* Nb2CAs MAX phase, biaxial ε∥ = -1.2%, (0001) plane: r2SCAN density of electronic states g(E) within roughly 0.2 eV on either side of the Fermi level 0.352 states/eV per atom, strain energy Es 4.669 meV per atom, mean biaxial stress (tension positive) -4.061 GPa